Computed values

[DFT-r2SCAN] Mo at the symmetric [1-210] tilt grain boundary with (20-21) boundary plane in hcp Ru, A = 0.72 nm² per solute (remark: this method missed its lab check): segregation energy from a substitutional site in bulk Ru (negative if bound) (most stable site) = -0.21 eV